Simulation summary

Crystal, Case, Theory, Remark, Result
adsorbate-free β-Si3N4(0001), "F atom (in F4Mo; bonded to Mo, and to Si of the surface) of reacted MoF6 (split into F3Mo (on N) and 3 × F (on Si)), at a coverage of 0.67/nm²", PBEsol ΔSCF on r²SCAN+rVV10 geometries, "not checked against measurements; the surface is metastable, as it has a lower form; other products may be lower", F 1s BE shift (reference: F attached to Mo in MoF6 vapor) -0.55 eV
bare GaAs(110), "N atom (bonded to 2 C and Ti; one of 2 alike) of intact adsorbed Ti(NMe2)4, coverage 0.74 per nm²", HSE06 ΔSCF on r²SCAN+rVV10 geometries, not checked against measurements, N 1s XPS chemical shift vs. N bonded to 2 C and Ti in gas-phase Ti[N(CH3)2]4 0.46 eV